Calculated properties

Calculations on Cd3MgRbSb3 (Pmm2, no. 25) with HSE06 hybrid DFT yield a theoretical energy gap of 0.49 eV.